Computed values

RPBE at r2SCAN's lattice predicts that C on N's site next to O on N's site in BN (F-43m) (charge 0, Cs symmetry) has an average C–B bond length over 4 bonds to the defect C of 1.549 Å and an average O–B bond length over 3 bonds to the defect O of 1.618 Å.